Simulation summary

formula	symmetry	method	wavelength of the dip in R(λ) [nm]	dip reflectivity R_dip [%]
La2Pd2Se	R-3m	r2SCAN+rVV10	500	35